Calculated properties

| compound | symmetry | theory | result |
|---|---|---|---|
| Sr2Bi3FeO12 | P-31m | r2SCAN | net moment 0.00 μB per atom |
| HgAl2Se2 | P-6m2 | r2SCAN+rVV10 | shear modulus 14 GPa; Young's modulus 36 GPa |